Task: estimate the DFT (r2SCAN) result for the (10-12) surface of Zr9Mo4Co in P63/mmc (no spin).
Answer: work function 3.67 eV

Task: estimate the DFT (r2SCAN) result for the Ni$_3$In$_7$(1 1 1) surface in Im-3m (ISPIN = 1).
Answer: work function 4.01 eV